DFT results

- Mg₆NbV₂Pb₃ in C2/m: optB86b-vdW density of states within about 0.4 eV of the Fermi level 0.696 states/eV per atom, spin polarisation near the Fermi level 27.24 %, largest spin moment on one atom 2.255 μB
- MgCdZnO₃ in Cm: r2SCAN mean electron mass 0.23 electron masses
- magnesium selenate in I4̄: HSE06 calculated band gap 6.20 eV
- ZnTe in P3m1: HSE06 density 5.522 g/cm³, mean distance to the nearest neighbour 2.660 Å, lattice constant a 4.344 Å, lattice constant c 35.52 Å, mean distance from the Te site to its 4 nearest neighbours 2.661 Å [expt.: ZnTe (sphalerite, F-43m): density = 5645 kg/m³]
- RbYF₄ in P4/mmm: CAM-B3LYP calculated smallest direct gap 11.82 eV
- BaNi₂Sn₂O₇ in I4/mmm: r2SCAN (remark: not the ground state) energy of formation -1.82 eV per atom
- PbCO2Cl in C2/m: r2SCAN static permittivity 31.8
- ordered GeS₀.₂Se₀.₄Te₀.₄ in R3m: PET-OMAD-S (machine-learned potential) shear modulus (Hill average) 25.32 GPa, Young's modulus (Hill average) 63.48 GPa, elastic constant C11 94.32 GPa, elastic constant C12 26.66 GPa, elastic constant C13 28.82 GPa, elastic constant C33 48.22 GPa
- ReSSe in P3̄m1: r2SCAN+rVV10 lowest optical phonon at the zone centre (negative if imaginary) 15.11 cm⁻¹
- RbCdClBr₂ in P2₁/m, -0.75% biaxial strain in the (001) plane: LDA energy relative to the unstrained cell 0.326 meV/atom, mean in-plane stress, positive in tension -0.226 GPa
- ordered FrRb₃Te₁.₅Se₀.₅ in Fmm2: PBEsol lowest optical phonon at the zone centre (negative if imaginary) 30.91 cm⁻¹, mean electronic relative permittivity 3.655, long-wavelength refractive index (mean over directions) 1.912
- NbAl₅ in Cm: PBEsol density of states within about 0.2 eV of the Fermi level 0.383 states/eV per atom, shear modulus (Hill average) 55.68 GPa, Young's modulus (Hill average) 142.3 GPa, Drude plasma energy (mean over directions) 5.395 eV, resistivity times mean free path, ρλ (mean over directions) 12.74 10⁻¹⁶ Ω m², Poisson's ratio (Hill average) 0.278